Crystal	Space group	Case	Theory	Remark	Result	experiment
AlVO₄ (aluminium orthovanadate)	Fd3̄m	-	GW (G0W0 from r2SCAN)	-	computed band-gap energy 5.07 eV	-
CaPdGa₂Pb	I4mm	-	HSE	-	formation energy from the elements -0.56 eV per atom	-
Mg₂CuInSe₄	I4̄2m	-	r²SCAN	doubtful	phonon thermal conductivity along the c-axis at 300 K 5.923 W m⁻¹ K⁻¹	-
MgSr₂Zn	P4/mmm	-	vdW-DF2	-	V/N 34.4 A^3/atom	-
Ga₂S₃ (digallium trisulfide)	Imm2	+1% biaxial strain parallel to (001), zero out-of-plane strain	HSE	-	computed band-gap energy 2.60 eV	unstrained Ga2S3 (Cc): band gap = 3.2 eV
BaAg₂S₂	I4₁/amd	-	r²SCAN	-	formation energy from the elements -1.08 eV per atom	-
NiGa	Cmcm	fixed NbGa cell	GGA-PBEsol	-	computed band-gap energy 0.00 eV	-
RbCdGaBr6	P312	-	r2SCAN-L	-	formation energy from the elements -1.25 eV per atom	-